Simulation summary

N replacing O in the TiN(001) / a-HfO$_2$ / TiN(001) stack, distance to the outermost electrode plane 2.4 Å, interface 1, neighbours: 2 Hf, 1 Ti, sheet density 8.6×10¹³ cm⁻²; LAK (remark: one site in one model; includes another atom's leaving its site; includes a wider rearrangement of the stack; not checked against measurements); defect formation energy for electrons exchanged with the electrode Fermi level, with respect to N$_2$ and O$_2$ molecules 1.85 eV